Computed values

| formula | system | theory | remark | result |
|---|---|---|---|---|
| gaseous TeMe(vinyl) | name: methyl(vinyl)tellurium | binary-encounter-Bethe (BEB) theory on G0W0 levels//ωB97X-D3(BJ) | not checked against measurements | total cross section for ionization by electron impact at 50 eV 14.1 Å²; total cross section for ionization by electron impact at 70 eV 14.2 Å²; total cross section for ionization by electron impact at 100 eV 13.3 Å²; total cross section for ionization by electron impact at 200 eV 10.0 Å²; total cross section for ionization by electron impact at 500 eV 5.65 Å²; total cross section for ionization by electron impact at 1000 eV 3.37 Å² |
| dimerized Si(100) (2×1) with a single H chemisorbed on every dimer atom | one impact of a neutral 15 eV Ar atom, incident along the normal, on a line that passes 1.92 Å from Si 1.2 Å below the top and 0.14 Å from Si 2.5 Å below the top, slab at 0 K, depths below the host's highest atom, negative above it | r²SCAN molecular dynamics | one trajectory, not a mean | E_kin,slab(t = 48.3 fs) 2.50 eV; E_kin,slab(t = 63.7 fs) 5.61 eV; E_kin,slab(t = 147.3 fs) 2.53 eV; E_kin,slab(t = 272.7 fs) 2.96 eV; E_kin,slab(t = 389.3 fs) 3.45 eV; E_kin,slab(t = 457.5 fs) 5.16 eV |